Computed values

| crystal | space group | system | measured | theory | result |
|---|---|---|---|---|---|
| tetragonal TaMoN(100) surface | P4/nmm, #129 | thickness t = 4.6 Å | - | GGA-PBEsol | computed bandgap energy 0.00 eV |
| hexagonal lead dibromide (PbBr2) | P63mc, #186 | 2D sheet, 2 layers thick | - | rVV10 | energy of cleavage 0.24 J m-2 |
| hexagonal lanthanum oxysulphide(11-20) surface | P-3m1, #164 | thickness t = 8.0 Å | - | WC | computed smallest valence-to-conduction band gap at the same k-point 2.645 eV |
| tetragonal WMo2 | I4/mmm, #139 | - | - | EAM (force field) | V/N 15.8 Å³/atom |
| zinc-blende AlP | F-43m | (110) surface, 11.6 Å film | bulk AlP (sphalerite, F-43m): band gap 2.5 eV (298 K) | r2SCAN0 | computed bandgap energy 2.81 eV |
| wurtzite silver monobromide(11-20) surface | - | thickness t = 17.4 Å | AgBr (Fm-3m): electron affinity 3.5 eV (p-type) | GGA-PBEsol | E_vac − E_CBM 4.76 eV |
| hexagonal WVS4 | P-6m2, #187 | neutral missing tungsten atom (Va_W), 24-atom supercell | - | PBE+D3(BJ) | average displacement of first-nearest-neighbor atoms away from the defect site 0.003 Å; greatest distance moved by any host atom 0.066 Å |
| triclinic NaAg3Ge2S6 | P1, #1 | - | - | GGA-PBE | E_f -0.38 eV per atom |